compound & space group & case & theory & height h above the ideal (unrelaxed) step edge [Å] & lateral offset from the unrelaxed step edge toward the lower terrace [Å] & minimum O-Ru distance [Å] \\
\hline
Ru & P63/mmc & adsorbed atomic O on the (0001) surface, unreconstructed, with the A step (close-packed, with a square microfacet), on the vicinal (01-19) surface with terraces 10.5 Å wide on average, between A and B steps in turn, one O per 8.1 Å of step, with O at the step, in an hcp hollow, bonded to 2 Ru of the step's edge and 1 Ru of the terrace & PBEsol & 1.03 & -0.70 & 1.97 \\